DFT results

r2SCAN on r2SCAN+rVV10 geometries run on B- and P-doped silica glass with B:P:Si = 3:2:14 (simulated as Si28B6P4O75), reaction P=O + NH3 → P(NH2)-OH of one molecule with one P=O bond, at one 1.45 Å bond picked for a low transition state, with the attacked P bonded to O at 1.45, O at 1.56, O at 1.57 and O at 1.58 Å, and the double bond's O to P at 1.45 Å, the 1st of 2 such (remark: the same calculation in r2SCAN+rVV10 missed its lab check on reaction energies; the glass is a bond-switching model) finished: reaction energy (from the free gas and the empty glass, negative if favourable) = 0.65 eV
r2SCAN+rVV10//rev-vdW-DF2 run on the reaction CH2CCH2* → CH2CCH* + H* on Mo(321) (remark: not checked against measurements) finished: reaction energy (each species adsorbed separately) = -0.83 eV
rev-vdW-DF2 run on H-transfer step from adsorbed CHC to the Rh(211) surface, CHC* → C2* + H* (remark: not checked against measurements) finished: reaction energy (each species adsorbed separately) = 0.39 eV
optB88-vdW//r2SCAN+rVV10 run on amorphous SiO2 with 4.1 OH per nm², carrying the product of O-H* + Ru(C6H6)(chd) → O-Ru(C6H6)(chd·H)*, reaction Ru(C6H6)(chd·H)* + H2 → RuH(C6H6)* + chd·H2, 1.45 nm² cell (remark: not checked against measurements; one patch of a glass that a learned potential made; the precursor's own reaction is doubtful; the reference surface relaxed to a lower form; the slab has a lower form) finished: reaction energy (from the separated reactants to the adsorbed products) = 0.41 eV, reaction energy (from the separated reactants to the separated products) = 1.07 eV, desorption energy of the gaseous product = 0.67 eV
rev-vdW-DF2 run on reaction HMe-amd* → Me-amd* + H* on Al/Co-terminated CoAl(110), HMe-amd: N,N'-dimethylacetamidine, Me-amd: N,N'-dimethylacetamidinate (remark: not checked against measurements) finished: reaction energy (each species adsorbed separately) = -0.61 eV
r2SCAN+rVV10//rev-vdW-DF2 run on the reaction Mo(PF3)5* → Mo(PF3)4* + PF3* on Si-terminated tetragonal MoSi2(112) (remark: this method puts whole depositions too far uphill; the surface itself rearranges) finished: reaction energy (each species adsorbed separately) = -0.20 eV
optB88-vdW//r2SCAN+rVV10 run on OH-terminated a-WO3 (4.1 OH/nm²) as a model for tungsten native oxide, reaction O-H* + Si(nPr)(OMe)3 → O-Si(nPr)(OMe)2* + MeOH (Si(nPr)(OMe)3 = trimethoxy(propyl)silane), 1.46 nm² cell (remark: not checked against measurements; one patch of a glass that a learned potential made) finished: reaction energy (from the separated reactants to the adsorbed products) = -1.87 eV, reaction energy (from the separated reactants to the separated products) = -0.94 eV, reaction energy (from the separated reactants to the separated products, with the surface annealed) = -1.09 eV, desorption energy of the gaseous product = 0.93 eV
rev-vdW-DF2//r2SCAN+rVV10 run on clean Ge(100)-p(2×2) with buckled dimers, reaction SnCl4 → SnCl3* + Cl*, 1.28 nm² cell (remark: not checked against measurements) finished: reaction energy (from the separated reactants to the adsorbed products) = -2.42 eV
optB88-vdW//rev-vdW-DF2 run on decomposition of adsorbed Ta(NH)F5 to adsorbed Ta(NH)F4 and adsorbed F on the nitrogen-terminated (10-11) face of ε-TaN (remark: this method puts whole depositions too far uphill) finished: reaction energy (each species adsorbed separately) = -1.20 eV
r2SCAN+rVV10//rev-vdW-DF2 run on the reaction WO(C2H5)Cl3* → WO(C2H4)Cl3* + H* on W(110) (remark: this method puts whole depositions too far uphill; a bond is so stretched that an adsorbate may be little more than its pieces) finished: reaction energy (each species adsorbed separately) = -0.91 eV
optB88-vdW//r2SCAN+rVV10 run on bare copper(110), reaction HfCl4 → HfCl3* + Cl*, 1.08 nm² cell (remark: not checked against measurements) finished: reaction energy (from the separated reactants to the adsorbed products, with the surface annealed) = -1.36 eV
RPBE//r2SCAN+rVV10 run on Ta(110) bearing 3.3 terrace Cl per nm², etch step *TaCl + *Cl → TaCl2(g) (the Ta is an adatom, and takes Cl from the terrace), 1.23 nm² cell (remark: not checked against measurements) finished: reaction energy (to the adsorbed products, before desorption) = -0.29 eV